Calculated properties

According to DFT (r2SCAN), the (010) orthorhombic TaWMo surface in Fmm2, No. 42 has a work function of 4.72 eV.

According to hybrid DFT (HSE06), CrTa2O6 in P42/mnm has a calculated bandgap energy of 0.98 eV.